Calculated properties

cubic BAs in F-43m, interstitial nitrogen atom, net charge -1 e
functional: GGA-PBEsol
remark: from a small supercell, whose images affect the defect strongly; rough, as an atom is too loosely held to be harmonic; rough, as it relaxed to another structure than r2SCAN's; that move may be an artifact of one k-point; rough, as its distortion may be an artifact of one k-point
stretching force constant between N and B (the nearest B): 31.4 eV/Å²
stretching force constant between N and As (the nearest As): 25.6 eV/Å²
stretching force constant between N and As (the 2nd nearest As): 2.9 eV/Å²
stretching force constant between N and B (the 2nd nearest B): 1.9 eV/Å²